An H atom (of a hydroxyl; nearest O at 0.994 and 1.74 Å; its O has Zn at 2.00 Å (which has 4 O), Zn at 2.00 Å (4 O), Zn at 2.20 Å (3 O)) at interstitial H (charge -1; as a hydroxyl; nearest metals Zn at 2.3 Å, Zn at 2.3 Å, Zn at 2.4 Å, Zn at 2.6 Å and Zn at 2.9 Å) in amorphous oxide of Ga and Zn in the atomic ratio 1:5 was studied in LAK on r²SCAN geometries (remark: such values missed their lab check, which had only other elements; a learned potential made the glass; it may ionize in a larger cell; metals trap two of the electrons, and in HSE06 such forms are almost never as stable as charge +1; includes a lasting rearrangement of the glass), where its quadrupolar coupling C_Q(²H) equals 0.204 MHz and its η$_Q$ equals 0.02.
An O atom (bonded to 4 In; 3.66 Å from the defect) at interstitial H (charge +1; as a hydroxyl; nearest metals In at 2.6 Å, Ga at 2.7 Å, In at 2.7 Å, In at 2.8 Å and In at 2.8 Å) in amorphous In-Ga-Zn oxide (In:Ga:Zn = 3:1:1) was studied in r²SCAN (remark: such values missed their lab check; a learned potential made the glass), where its oxygen-17 quadrupolar coupling C_Q equals 4.08 MHz and its η$_Q$ equals 0.46.
An O atom (bonded to 2 In and 1 Ga; 3.07 Å from the defect) at an O vacancy with one H 3.4 Å away (charge -1; as H on metal; the missing O was bonded to 3 In and 1 Ga; the metals nearest to the vacant site are Ga at 1.5 Å, Zn at 1.9 Å, Ga at 2.2 Å, Zn at 3.2 Å and Ga at 3.3 Å) in am-InGaZnO$_4$ was studied in r²SCAN (remark: not checked against measurements; a learned potential made the glass; metals trap two of the electrons, and in HSE06 such forms are almost never as stable as charge +1; without the cell's charged background, about 0.2 eV higher per unit of positive charge; with the core hole its sign may differ), where its O 1s BE shift (initial state only) vs. mean O BE of the defect-free film equals -0.80 eV and its O 1s binding energy shift in the initial-state approximation, relative to the same atom without the defect equals -0.22 eV.
Within LAK with a full core hole on r²SCAN geometries, a hydroxyl's O at interstitial H (charge +1) in amorphous In-Ga oxide (In:Ga = 1:5) (remark: such values missed their lab check; a learned potential made the glass; some sites include a lasting rearrangement of the glass) is found to have a site-averaged oxygen K-edge X-ray absorption onset for the 9 atoms bound to 1 indium and 1 gallium (taken at 0.25 Mb after 1 eV broadening and calibration to the experimental peak of ZnO) of 533.75 eV, a site-averaged oxygen K-edge X-ray absorption onset for the 4 atoms bound to 1 indium and 2 gallium (taken at 0.25 Mb after 1 eV broadening and calibration to the experimental peak of ZnO) of 533.91 eV, an E$_{centroid}$ (O K-edge XAS, 528–548 eV, 1 eV broadening, calibrated to expt. ZnO peak, avg. of 32 sites) of 539.66 eV, a min E$_{centroid}$ across 32 sites for O K-edge XAS (528–548 eV, 1 eV broadening, calibrated on the measured ZnO peak) of 539.08 eV, an O K-edge absorption centroid (528–548 eV, 1 eV broadening, calibrated to the measured ZnO peak, maximum over 32 sites) of 539.96 eV and a 1σ spread of the O K-edge absorption centroid over 32 sites of 0.18 eV.